Calculated properties

Q: What does PET-MAD-S 1.6 (machine-learned potential) give for the (001) surface plane of Ti2BN (space group Cmcm) (6.0 Å film)?
A: The surface energy is 3.25 J/m2.